ZrIr (Cmcm), (101) top surface, current along [10-1], single crystal with fully diffuse surfaces
functional: r²SCAN + a Boltzmann size-effect model
remark: not checked against measurements; its bulk resistivity comes from a calculation that missed its lab check
resistivity of a 5 nm wide square wire at 295 K: 42.8 uOhm cm
resistivity of a 10 nm wide square wire at 295 K: 27.5 uOhm cm
resistivity of a 20 nm wide square wire at 295 K: 19.5 uOhm cm

FeB-type hafnium monosilicide (No. 62), single-crystalline, specularity parameter p = 0, average over crystal orientations
functional: PBEsol + a Boltzmann size-effect model
remark: not checked against measurements; its bulk resistivity comes from a calculation that missed its lab check
resistivity of a 5 nm wide square wire at 295 K: 76.6 uOhm cm
resistivity of a 10 nm wide square wire at 295 K: 47.1 uOhm cm
resistivity of a 20 nm wide square wire at 295 K: 32.0 uOhm cm
resistivity of a 50 nm wide square wire at 295 K: 22.9 uOhm cm

MgPd5P (P4/mmm), (100) top surface, current in that plane and perpendicular to [010], single crystal with fully diffuse surfaces
functional: r²SCAN + a Boltzmann size-effect model
remark: not checked against measurements; its bulk resistivity comes from a calculation that missed its lab check
resistivity of a 5 nm wide square wire at 295 K: 21.8 uOhm cm
resistivity of a 10 nm wide square wire at 295 K: 15.6 uOhm cm
resistivity of a 20 nm wide square wire at 295 K: 12.3 uOhm cm

Li2AgAl (F-43m), (001) top surface, current along [110], single crystal with fully diffuse surfaces
functional: r²SCAN + a Boltzmann size-effect model
remark: not checked against measurements; its bulk resistivity comes from a calculation that missed its lab check
resistivity of a 5 nm wide square wire at 295 K: 25.0 uOhm cm
resistivity of a 10 nm wide square wire at 295 K: 15.5 uOhm cm
resistivity of a 20 nm wide square wire at 295 K: 10.8 uOhm cm

theta-CuGa2, single-crystalline, specularity parameter p = 0, average over crystal orientations
functional: r²SCAN + a Boltzmann size-effect model
remark: not checked against measurements; its bulk resistivity comes from a calculation that missed its lab check
resistivity of a 5 nm wide square wire at 295 K: 28.1 uOhm cm
resistivity of a 10 nm wide square wire at 295 K: 17.7 uOhm cm
resistivity of a 20 nm wide square wire at 295 K: 12.4 uOhm cm
resistivity of a 50 nm wide square wire at 295 K: 9.24 uOhm cm

MgZn2-type Cu2Cd, single-crystalline, (0001) top surface, in-plane current with I ⟂ [11-20], specularity parameter p = 0 at all surfaces
functional: r²SCAN + a Boltzmann size-effect model
remark: not checked against measurements; its bulk resistivity comes from a calculation that missed its lab check
resistivity of a 5 nm wide square wire at 295 K: 24.9 uOhm cm
resistivity of a 10 nm wide square wire at 295 K: 15.5 uOhm cm
resistivity of a 20 nm wide square wire at 295 K: 10.7 uOhm cm

C54 TiGe2 (Fddd), (010) top surface, current in that plane and perpendicular to [100], single crystal with fully diffuse surfaces, with a the shortest axis and c the longest
functional: r²SCAN + a Boltzmann size-effect model
remark: not checked against measurements; its bulk resistivity comes from a calculation that missed its lab check
resistivity of a 5 nm wide square wire at 295 K: 41.9 uOhm cm
resistivity of a 10 nm wide square wire at 295 K: 27.4 uOhm cm
resistivity of a 20 nm wide square wire at 295 K: 20.2 uOhm cm

NiAs-type platinum monobismuthide, single-crystalline, specularity parameter p = 0, average over crystal orientations
functional: PBEsol + a Boltzmann size-effect model
remark: not checked against measurements; its bulk resistivity comes from a calculation that missed its lab check
resistivity of a 5 nm wide square wire at 295 K: 30.9 uOhm cm
resistivity of a 10 nm wide square wire at 295 K: 20.8 uOhm cm
resistivity of a 20 nm wide square wire at 295 K: 15.7 uOhm cm
resistivity of a 50 nm wide square wire at 295 K: 12.8 uOhm cm

filled Re3B-type V3PN, (010) single crystal, transport along [100], fully diffuse surface scattering (p = 0)
functional: r²SCAN + a Boltzmann size-effect model
remark: not checked against measurements; its bulk resistivity comes from a calculation that missed its lab check; the mean free path is too short for Boltzmann transport to be reliable
resistivity of a 5 nm wide square wire at 295 K: 76.5 uOhm cm
resistivity of a 10 nm wide square wire at 295 K: 66.6 uOhm cm
resistivity of a 20 nm wide square wire at 295 K: 61.9 uOhm cm

hexagonal Ni3Sn, single-crystalline, (10-11) top surface, in-plane current with I ⟂ [-12-10], specularity parameter p = 0 at all surfaces
functional: r²SCAN + a Boltzmann size-effect model
remark: not checked against measurements; its bulk resistivity comes from a calculation that missed its lab check
resistivity of a 5 nm wide square wire at 295 K: 40.6 uOhm cm
resistivity of a 10 nm wide square wire at 295 K: 26.4 uOhm cm
resistivity of a 20 nm wide square wire at 295 K: 19.1 uOhm cm

YAu2 (I4/mmm), (111) top surface, current along [1-10], single crystal with fully diffuse surfaces
functional: r²SCAN + a Boltzmann size-effect model
remark: not checked against measurements; its bulk resistivity comes from a calculation that missed its lab check
resistivity of a 5 nm wide square wire at 295 K: 47.8 uOhm cm
resistivity of a 10 nm wide square wire at 295 K: 29.6 uOhm cm
resistivity of a 20 nm wide square wire at 295 K: 20.5 uOhm cm

half-Heusler MgNiSb, single-crystalline, specularity parameter p = 0, average over crystal orientations
functional: r²SCAN + SOC + a Boltzmann size-effect model
remark: not checked against measurements; its bulk resistivity comes from a calculation that missed its lab check
resistivity of a 5 nm wide square wire at 295 K: 30.2 uOhm cm
resistivity of a 10 nm wide square wire at 295 K: 19.5 uOhm cm
resistivity of a 20 nm wide square wire at 295 K: 14.1 uOhm cm
resistivity of a 50 nm wide square wire at 295 K: 10.8 uOhm cm